Computed values

compound  system  method  remark  result
rutile TiO2 with 1 Gd for Ti and 1 interstitial H in 16 formula units  lowest arrangement found, stress-free, space group P1  r2SCAN+rVV10  not checked against measurements; the rutile cell can't hold a distortion that may lower it  effective number of nearest neighbors around Gd 6; max. Gd displacement from ideal site 0.27 Å; max. O displacement from ideal site 0.42 Å; average length of the bonds to hydrogen 0.982 Å; shortest H–ligand distance 0.982 Å; effective number of nearest neighbors around H 1
antipolar orthorhombic (Pbca) HfO2 with Gd on 12.5% of the cation sites and compensating vacancies on 3.12% of the O sites  clamped to the polar phase's (001) plane at +2% biaxial strain, in its own lowest orientation, one quasi-random Hf28Gd4O62 cell  r2SCAN+rVV10  -  effective coordination number around Gd 6.7; average bond distance of Gd to its bonded neighbors 2.327 Å; effective coordination number around Hf 6.6; average bond distance of Hf to its bonded neighbors 2.137 Å; effective coordination number around O 3.3; average bond distance of O to its bonded neighbors 2.148 Å